First-principles data

| Crystal | Symmetry | Case | Theory | Remark | Result |
|---|---|---|---|---|---|
| Ni3Sn4 | C2/m | at 10 GPa | r2SCAN-L | - | density of states within about 0.2 eV of the Fermi energy 0.372 states/eV per atom |
| TaRuNiCu | Pmmm | -2.4% biaxial strain in the (001) plane | PET-OMat-S (machine-learned potential) | without LO-TO splitting | highest optical phonon frequency at Γ 255 cm⁻¹ |